Calculations on iron at the aluminum position (Fe_{Al}) in wurtzite AlN (defect charge -1, total spin 2, approximate point group Cs) with DD-PBE0 on HSE06 geometries yield a sum of Al atomic spin populations of 0.09 electrons, a sum of Fe atomic spin populations of 3.61 electrons and a sum of N atomic spin populations of 0.30 electrons.
With r2SCAN on HSE06 geometries, we obtain for a complex of lanthanum at the aluminum position and hydrogen at an interstitial site (La_{Al}–Hᵢ) in alpha-Al₂O₃ (q = 0, S = 1/2, approximately C1 symmetry) (remark: this charge is never the stable one) a sum of Al atomic spin populations of 0.02 electrons, a sum of H atomic spin populations of 0.65 electrons, a sum of La atomic spin populations of 0.00 electrons and a sum of O atomic spin populations of 0.33 electrons.